a mean-field microkinetic model on r²SCAN+rVV10//rev-vdW-DF2 (worse than guessing on published processes) gives thermal ALD of RuAl on Al-terminated RuAl(100) from RuO4, then Al(N(CH3)2)3, then H2 (doses: 10 Pa for 2 s then 100 Pa for 10 s then 100 Pa for 10 s, with 5 s purges) (remark: this model missed its lab check; saturation is unsure, as dense layers rebuild the surface; no growth of RuAl, with solid Al2O3 favoured; that may be false, as this functional puts deposition too far uphill; not yet steady) a net Al growth per cycle (100 °C) of 0.00 atoms/nm² and a net Ru growth per cycle (100 °C) of 0.00 atoms/nm².

a mean-field microkinetic model on r²SCAN+rVV10//rev-vdW-DF2 (worse than guessing on published processes) gives thermal ALD of CoAl on Al/Co-terminated CoAl(110) from CoCp2, then Al(CH3)3, then H2 (doses: 10 Pa for 2 s then 100 Pa for 10 s then 100 Pa for 10 s, with 5 s purges) (remark: this model missed its lab check; the model has no sink for the precursor's carbon, so any that stays limits growth; the slab's lower magnetic state isn't used; self-limited growth, off the film's composition, with solid Al4C3 favoured) a net Al growth per cycle (400 °C) of 4.8 atoms/nm² and a net Co growth per cycle (400 °C) of 1.7 atoms/nm².

a mean-field microkinetic model on RPBE//rev-vdW-DF2 (worse than guessing on published processes) gives thermal ALD of NiAl on Al/Ni-terminated NiAl(110) from Ni(EtCp)2, then AlCl3, then H2 (doses: 10 Pa for 2 s then 100 Pa for 10 s then 100 Pa for 10 s, with 5 s purges) (remark: this model missed its lab check; growth from the precursor alone may be false; the model has no sink for the precursor's carbon, so any that stays limits growth; no growth of NiAl; that may be false, as this functional puts deposition too far uphill; not yet steady) a net Al growth per cycle (400 °C) of -0.0086 atoms/nm² and a net Ni growth per cycle (400 °C) of -0.0075 atoms/nm².

a mean-field microkinetic model on optB88-vdW//rev-vdW-DF2 (worse than guessing on published processes) predicts that thermal ALD of RhAl on Al/Rh-terminated RhAl(110) from Rh(C2H4)2Cp, then AlCl3, then H2 (doses: 10 Pa for 2 s then 100 Pa for 10 s then 100 Pa for 10 s, with 5 s purges) (remark: this model missed its lab check; the model has no sink for the precursor's carbon, so any that stays limits growth; self-limited growth, off the film's composition) has a net Al growth per cycle (200 °C) of 0.19 atoms/nm², a net Rh growth per cycle (200 °C) of 3.0 atoms/nm², a net Al growth per cycle (300 °C) of 1.2 atoms/nm², a net Rh growth per cycle (300 °C) of 2.9 atoms/nm², a net Al growth per cycle (400 °C) of 1.4 atoms/nm² and a net Rh growth per cycle (400 °C) of 2.9 atoms/nm².

a mean-field microkinetic model on RPBE//rev-vdW-DF2 (worse than guessing on published processes) gives the Ti(N(CH3)2)4/AlI3/H2 thermal ALD sequence for TiAl on the Al-terminated γ-TiAl(110) surface (doses: 10 Pa for 2 s then 100 Pa for 10 s then 100 Pa for 10 s, with 5 s purges) (remark: this model missed its lab check; the model has no sink for the precursor's carbon, so any that stays limits growth; saturation is unsure, as dense layers rebuild the surface; etching; that may be false, as this functional puts deposition too far uphill; the amount may depend on the film's assumed reach) a net Al growth per cycle (300 °C) of -7.5 atoms/nm², a net Ti growth per cycle (300 °C) of -7.5 atoms/nm², a net Al growth per cycle (400 °C) of -7.5 atoms/nm² and a net Ti growth per cycle (400 °C) of -7.5 atoms/nm².

a mean-field microkinetic model on optB88-vdW//rev-vdW-DF2 (worse than guessing on published processes) predicts that thermally activated (plasma-free) ALD of Al3Ta on Al3Ta(110) with Al termination, half-cycles in the order TaF5, Al(CH3)3 (doses: 10 Pa for 2 s then 100 Pa for 10 s, with 5 s purges) (remark: this model missed its lab check; saturation is unsure, as dense layers rebuild the surface; growth, with solid C favoured; the amount may depend on the film's assumed reach; the co-reactant alone keeps depositing its own metal) has a net Al growth per cycle (400 °C) of 7.4 atoms/nm² and a net Ta growth per cycle (400 °C) of 2.8 atoms/nm².

a mean-field microkinetic model on rev-vdW-DF2 (worse than guessing on published processes) gives thermal ALD of Al3Sc on Al/Sc-terminated Al3Sc(111) from ScCp2Cl, then AlH3(N(CH3)3) (doses: 10 Pa for 2 s then 100 Pa for 10 s, with 5 s purges) (remark: this model missed its lab check; the model has no sink for the precursor's carbon, so any that stays limits growth; some by-products' volatility is assumed; saturation is unsure, as dense layers rebuild the surface; the cycles deposit an excess of the co-reactant's metal; the co-reactant alone keeps depositing its own metal) a net Al growth per cycle (100 °C) of 230000 atoms/nm² and a net Sc growth per cycle (100 °C) of 0.00 atoms/nm².

a mean-field microkinetic model on RPBE//rev-vdW-DF2 (worse than guessing on published processes) predicts that the three-pulse thermal ALD process for IrAl with Ir(CH2CHCH2)3 first, Al(CH3)3 second and H2 third on Al- and Ir-co-terminated IrAl(110) (doses: 10 Pa for 2 s then 100 Pa for 10 s then 100 Pa for 10 s, with 5 s purges) (remark: this model missed its lab check; the model has no sink for the precursor's carbon, so any that stays limits growth; no growth of IrAl; that may be false, as this functional puts deposition too far uphill) has a net Al growth per cycle (100 °C) of 0.00 atoms/nm², a net Ir growth per cycle (100 °C) of 0.00 atoms/nm², a net Al growth per cycle (200 °C) of 0.00 atoms/nm², a net Ir growth per cycle (200 °C) of 0.00 atoms/nm², a net Al growth per cycle (300 °C) of 0.00 atoms/nm² and a net Ir growth per cycle (300 °C) of 0.00 atoms/nm².

a mean-field microkinetic model on r²SCAN+rVV10//rev-vdW-DF2 (worse than guessing on published processes) predicts that thermal ALD of CuAl2 on Al-terminated θ-CuAl2(001) from [Cu(iPr-amd)]2, then Al(C2H5)3 (doses: 10 Pa for 2 s then 100 Pa for 10 s, with 5 s purges, iPr-amd: N,N'-diisopropylacetamidinate) (remark: this model missed its lab check; the precursor already loosens a ligand as it lands; the model has no sink for the precursor's carbon, so any that stays limits growth; saturation is unsure, as dense layers rebuild the surface; the cycles deposit an excess of the co-reactant's metal, with solid AlN favoured; the co-reactant alone keeps depositing its own metal) has a net Al growth per cycle (400 °C) of 1.2 atoms/nm² and a net Cu growth per cycle (400 °C) of 0.025 atoms/nm².

a mean-field microkinetic model on optB88-vdW//rev-vdW-DF2 (worse than guessing on published processes) gives thermally activated (plasma-free) ALD of Al3Ti on Al3Ti(110) with Al termination, half-cycles in the order Ti(CH3)Cl3, Al(CH3)3 (doses: 10 Pa for 2 s then 100 Pa for 10 s, with 5 s purges) (remark: this model missed its lab check; the model has no sink for the precursor's carbon, so any that stays limits growth; saturation is unsure, as dense layers rebuild the surface; no growth of Al3Ti, with solid C favoured; that may be false, as this functional puts deposition too far uphill; not yet steady) a net Al growth per cycle (300 °C) of 0.00 atoms/nm² and a net Ti growth per cycle (300 °C) of 0.00 atoms/nm².